First-principles data

Within harmonic transition-state theory on rev-vdW-DF2, the elementary step *SiHF3 → *SiF3 + *H on the Ni/Si-terminated (010) facet of NiSi in the cell setting with b < a < c (remark: this method missed its lab check on barriers) is found to have a log10 of the forward rate constant in s⁻¹ (200 °C) of 13.0, a log10 of the forward rate constant in s⁻¹ (300 °C) of 13.1, a log10 of the forward rate constant in s⁻¹ (400 °C) of 13.1, a log10 of the backward rate constant in s⁻¹ (300 °C, per site at unit coverages) of 7.2 and a log10 of the reaction probability per collision from the gas (300 °C) of -0.1.

The reaction [CHO2]* + MoCl5 → Cl* + [CHO2]MoCl4* at a full inhibitor layer of HCOOH (bound by HCOOH + OH* → CHO2* + H2O; 4.5 per nm²) on amorphous Al2O3 with 7.2 OH per nm² (1.11 nm² cell, gas at 10 Pa) was studied in transition-state theory on r2SCAN+rVV10 (remark: not checked against measurements; an unconfirmed saddle; in the adsorbed product the ligand only bridges to the surface; one patch of a glass that a learned potential made; the product can fall back, so it assumes a further step that takes 1 s; the slab has a lower form; with estimated vibrations), where its log10 of the net rate per site in s⁻¹, ignoring competing reactions (250 °C) equals -9.7, its log10 of the net rate per site in s⁻¹, ignoring competing reactions (400 °C) equals -10.8 and its log10 of the net rate per site in s⁻¹, ignoring competing reactions (550 °C) equals -11.4.